First-principles data

## Mg2Cd2TeS3 (Pm)
DFT (r2SCAN) results
hole mass (harmonic mean over directions): 0.390 m_e
highest zone-centre vibration of the computed cell: 373.8 cm⁻¹
energy of mixing from MgCdTe2 and MgCdS2 in the Pm structure: -10.26 meV/atom

## Mo2CuB2 (Immm)
DFT (PBEsol) results
density of states within about 0.2 eV of the Fermi level: 0.378 states/eV per atom
shear modulus (Hill average): 169.5 GPa
Young's modulus (Hill average): 427.0 GPa
Drude plasma energy (mean over directions): 4.671 eV
resistivity times mean free path, ρλ (mean over directions): 11.07 10⁻¹⁶ Ω m²
Poisson's ratio (Hill average): 0.260

## In6NP2As3 (P3m1), -1% biaxial strain in the (0001) plane
r²SCAN+D3(BJ)-ATM results
volume: 24.7 Å³/atom

## TiMo3Si2C6 (P3m1)
hybrid DFT (HSE06) results
computed band gap: 0.00 eV